Computed values

| Crystal | Space group | Theory | Heat of formation [eV per atom] |
|---|---|---|---|
| SrBi2Cu2O4Te2 | I4/mmm | r2SCAN+rVV10 | -1.20 |
| HfTiMoRh | F-43m | r2SCAN meta-GGA | -0.51 |
| C30H24CuN6O10S2 | P-1 | r2SCAN+rVV10 | -0.19 |
| ZnNpO4 | Cmmm | r2SCAN meta-GGA | -2.53 |
| NbW5Mo2 | I4/mmm | r2SCAN meta-GGA | -0.03 |
| Ca5Ni9P7 | P-6 | r2SCAN meta-GGA | -0.84 |
| Li5CoF8 | Cmmm | r2SCAN+U | -2.87 |
| Tl2SnTe5 | I4/mcm | r2SCAN+rVV10 | -0.24 |